First-principles data

r2SCAN predicts that the (02-21) surface of Cu4SnP10 in R3m (ending in half a plane of P over Cu3P, from the bulk band edges) has an ionization energy of 5.2 eV.